Simulation summary

[r²SCAN+rVV10] HfP₂S₆ (space group Fdd2): average Bader volume of Hf = 12.3 Å³, average Bader volume of P = 10.8 Å³, average Bader volume of S = 32.9 Å³